[HSE] alpha-quartz silicon(IV) oxide [P3₂21], defect pair of Sn on the Si site and S on the O site, charge +3, spin 1/2, about C1 symmetry, nucleus: O with 2 Si at 1.62 Å, 2.86 Å from the atom with the most spin: integrated p spin density inside the atomic PAW sphere = 0.014 electrons
[PBEsol on HSE06 geometries] HfO2 [Pca21], Al on Hf's site next to Ti on Hf's site, charge 0, spin 1/2, about C1 symmetry, nucleus: Ti with 7 O at 1.84 to 2.70 Å, part of the defect, 2.7 Å from the atom with the most spin (remark: not checked against measurements; a lower, rearranged state exists; the electron may be partly the host's own): ⁴⁷Ti QCC = 43.4 MHz
[r2SCAN+rVV10] (0001) face of beta-Si₃N₄ carrying 6.0 NH₂ sites and 6.0 NH sites per nm², band of the antisymmetric Si-N stretch of NH2 bonded to two Si (one mode per cell) at the reacting site before the step N-MoF5* + NH3 → N-MoF4(NH2)* + HF (earlier: MoF6 binds at N-H and loses F as HF; one surface proton had also moved), 1.5 nm² cell: ⟨d⟩ of the stretching bonds = 1.825 Å, axial component of the bond's Cartesian interatomic force constant = 9.7 eV/Å²
[r2SCAN+rVV10] (2×1)-reconstructed Si(100) carrying one F on every dimer atom, etch step F(g) → F (on its neighbour Si), with the surface's Si-Si parted (the first reaction of F• near the C-Si back bond of (*Si)2CF2; once the site has reacted with 1 F2; C in place of the reacting Si atom), 1.18 nm² cell (remark: its electronic state is in doubt; the etchant has already bound at the start; the path was followed in a higher electronic state; the saddle may be that of another motion): ΔZPE‡ (relative to the start of the reaction path) = -0.04 eV
[DD-PBE0 on HSE06 geometries] 4H-carborundum, Pd on the Si site, 4H polytype, charge 0, spin 1, on the hexagonal site of Si, about Cs symmetry, nucleus: C with 3 Si at 1.86 to 1.89 Å and 1 Pd at 2.03 Å, 2.03 Å from the atom with the most spin, mean of 2 alike (remark: the ground state is unsure): isotropic HFCC for ¹³C = 5.57 MHz, axial component b of the carbon-13 hyperfine tensor (A∥ = a + 2b) = 5.21 MHz, net spin within the atom's Voronoi cell = 0.129 electrons
[PBEsol on HSE06 geometries] baddeleyite (zirconium(IV) oxide), Tc on the Zr site, charge -3, spin 1, about C1 symmetry, nucleus: Zr with 7 O at 2.13 to 2.30 Å and 1 Tc at 2.71 Å, 2.71 Å from the atom with the most spin (remark: not checked against measurements; this charge is never the stable one; the ground state is unsure): ⁹¹Zr nuclear quadrupole coupling constant (NQCC) = 27.9 MHz
[HSE] β-gallium sesquioxide [C2/m], defect pair of Ti on the Ga site and Li on the Ga site, charge +1, spin 1, on the Ga site with 4 O at a mean 1.84 Å and the Ga site with 6 O at a mean 2.00 Å, about C1 symmetry, nucleus: Ga with 4 O at 1.82 to 1.89 Å, 1.89 Å from the atom with the most spin (remark: the sign means little, as η is near 1): CQ(⁶⁹Ga) = 24.0 MHz, ηQ = 0.98
[r2SCAN on HSE06 geometries] alpha-aluminum(III) oxide [R3̄c], Na on the Al site, charge 0, spin 1, about C1 symmetry, nucleus: O with 4 Al at 1.87 to 2.03 Å, 2.18 Å from the atom with the most spin: electric quadrupole interaction constant eQV_zz/h of O-17 = -4.56 MHz, net spin within the atom's Voronoi cell = 0.266 electrons
[optB88-vdW//rev-vdW-DF2] Rh(acac)3* on Rh(211) with 5.6 Al* per nm², 1.78 nm² cell, acac: acetylacetonate (remark: the same calculation in rev-vdW-DF2 missed its lab check on clean surfaces): binding energy to the surface (negative if bound) = -3.06 eV, E_ads − E_ads(clean surface), positive if weaker = -0.08 eV
[r2SCAN+rVV10 on rev-vdW-DF2 geometries] clean Cu(110) single-crystal surface, ordered monolayer of the carboxylic acid C19H38O2 (R-COOH → RCOO* + ½ H2, R = octadecyl), 5.58 molecules per nm², 1 per cell (remark: not checked against measurements): work function of the bare surface = 4.55 eV
[LAK on r2SCAN geometries] In₂O₃ with an amorphous structure, In atom (bonded to 6 O; 2.61 Å from the defect) at interstitial H (charge -1; as a hydroxyl; nearest metals In at 2.5 Å, In at 2.6 Å, In at 2.7 Å, In at 2.9 Å and In at 3.0 Å) (remark: such values missed their lab check, which had only other elements; a learned potential made the glass; it may ionize in a larger cell; metals trap two of the electrons, and in HSE06 such forms are almost never as stable as charge +1): ¹¹⁵In C_Q = -137 MHz
[harmonic transition-state theory on optB88-vdW//rev-vdW-DF2] the reaction HCOOH* → COOH* + H* on Mo(321) precovered with 1.2 PhEt per nm², 1.67 nm² cell, PhEt: ethylbenzene (remark: the same calculation in rev-vdW-DF2 missed its lab check on clean surfaces' barriers; any barrier to entering the layer is left out): log10 of the reactive sticking coefficient at 300 °C, neglecting site blocking by the layer = 0.0
[RPBE//rev-vdW-DF2] SiH₂Cl₂ on Si-terminated TaSi₂(101̄2) with 3.9 preadsorbed N(CH₃)₂ per nm², 1.53 nm² cell (remark: a rough estimate, and no saddle): energy required to push the molecule through the adsorbed layer, relative to the gas = 2.06 eV
[rev-vdW-DF2] Hf/1H-NbS₂ free-standing monolayer with one S2 double vacancy, both S atoms of a column removed (one Hf atom), where it lands (remark: the same calculation in r2SCAN+rVV10 missed its lab check): atom–sheet distance, measured from the sheet's mid-plane = 2.16 Å
[CCSD(T) with measured sublimation enthalpies] reaction Ru(CH2CHCHCH2)(PhEt)(g) + 32/3 O3(g) → Ru(s) + 12 CO2(g) + 8 H2O(g), PhEt: ethylbenzene: ΔrH(298 K) = -87.36 eV
[HSE] SiO₂-covered Si(001), Si atom (bonded to 3 O at 1.60 to 1.62 Å and 1 Sb at 2.63 Å; bonded to the added Sb; 0.1 Å into the Si from the interface) at a Si dangling bond (backed by three Si, a model of the Pb1 centre) with Sb in place of the Si (charge 0; 0.3 Å into the Si from the interface) in a stack (remark: one small model of the interface): IAO atomic charge of silicon in the electronic ground state = 1.43 e
[r2SCAN ΔSCF] indium gallium oxide (amorphous, 1 In per 1 Ga), O atom (of those within 4 Å) whose 1s level changes most at an O vacancy (charge +2) (remark: not checked against measurements; a learned potential made the glass; without the cell's charged background, about 0.2 eV higher per unit of positive charge; some sites aren't minima in HSE06; some sites include a lasting rearrangement of the glass): chemical shift of the O 1s binding energy with respect to its average in the defect-free film, averaged over the 9 O atoms bound to 3 In and 1 Ga = 0.39 eV, mean shift in O 1s core-electron binding energy (ΔCEBE) across the 3 sites whose first coordination shell is 4 In, measured from the O average in the defect-free film = 0.18 eV, chemical shift of the O 1s binding energy with respect to its average in the defect-free film, averaged over the 9 O atoms bound to 1 In and 2 Ga = 0.32 eV
[r²SCAN] amorphous Ga-Zn oxide (Ga:Zn = 1:2), Zn atom (bonded to 4 O; 3.87 Å from the defect) at an O vacancy holding one H (charge -1; as H on metal; the missing O was bonded to 3 Ga; nearest metals Ga at 1.5 Å, Ga at 1.9 Å, Ga at 2.0 Å, Zn at 2.5 Å and Zn at 3.4 Å) (remark: such values missed their lab check; a learned potential made the glass; it may ionize in a larger cell; metals trap two of the electrons, and in HSE06 such forms are almost never as stable as charge +1): C_Q (e²qQ/h) of ⁶⁷Zn = -12.9 MHz, asymmetry parameter η of the electric field gradient tensor = 0.79
[PBEsol ΔSCF on r2SCAN+rVV10 geometries] wurtzite ZnO(101̄0) fluorinated to 11.9 F/nm², surface Zn atom (bonded to 2 F and 2 O, and to Br of the adsorbate; 2.6 Å below the adsorbate-free surface's top heavy atom) beside reacted HBr (split into Br (on Zn) and H (on O)), coverage 0.75 per nm² (remark: its lab check passed, but had no case like this; the surface is metastable, as it has a lower form; its calibration, in a metal, may not carry over; other products may be lower): Zn 2p3/2 core ionization energy (relative to the vacuum level of the surface with no adsorbate, calibrated using one experimental peak) = 1028.24 eV
[DD-r2SCAN] rutile titanium(IV) oxide [P4₂/mnm], Pt on the Ti site, net spin 1 μB at charge +1 and 0 μB at charge 0 (remark: depends on the cell's size; such values missed their lab check): luminescence band width at 0 K for capture of an electron by the defect with charge +1 = 0.49 eV
[HSE06 on r2SCAN geometries] gallium zinc oxide (amorphous, 5 Ga per 1 Zn), H on metal at an O vacancy holding two H (charge 0) (remark: such values missed their lab check, which had only other elements; a learned potential made the glass; some sites include a lasting rearrangement of the glass): average of abs(C_Q) for hydrogen-2 over the 4 sites where it is bound to 1 Ga and 1 Zn = 0.078 MHz
[HSE06-D3(BJ)//r2SCAN+rVV10] SnF4(001), reaction Sn* + 4 F* + N2H4(g) → Sn vacancy + SnF4(N2H4)(g) at a top Sn atom (originally bonded to 6 F), 1.65 nm² cell (remark: not checked against measurements): net reaction energy per atom removed = 2.74 eV
[HSE06 ΔSCF on r2SCAN geometries] amorphous mixed oxide of indium, gallium and zinc in the atomic proportions 3:1:1, O atom (neighbours Ga at 1.91 Å (which has 4 O), Zn at 2.05 Å (4 O), In at 2.27 Å (5 O), In at 2.32 Å (5 O); 2.73 Å from the defect) at an O vacancy (charge 0; the missing O was bonded to 3 In; nearest metals In at 1.7 Å, In at 1.9 Å, In at 2.0 Å, In at 3.6 Å and Zn at 3.7 Å) (remark: not checked against measurements; a learned potential made the glass): O 1s XPS binding energy shift vs. the mean over O atoms in the defect-free film = 0.21 eV
[ωB97M-V/SMD//B3LYP-D4] HF₂⁻-induced splitting of the Si–N bond of the water-solvated silicon nitride cluster Si(OH)₃-NHSiH₃, 4 further explicit waters, etchant at 1 mol/L, associative path (remark: this method missed its lab check): Gibbs energy ΔG of the post-reactive complex relative to the reactants at infinite separation (25 °C) = -35.1 kJ mol⁻¹